At the DD-PBE0 on HSE06 geometries level, a V_Si center in zinc blende Si₀.₅Ge₀.₅ (F-43m) (an ordered alloy, charge -3, spin 1/2, about C2v symmetry, nucleus: Ge with 3 Si at 2.43 to 2.47 Å, with the most spin, mean of 2 alike) (remark: the isotropic part lacks core polarization) shows an a_iso(⁷³Ge) of -178 MHz and a ⁷³Ge axial hyperfine parameter b (defined by A∥ = a + 2b) of -6.78 MHz.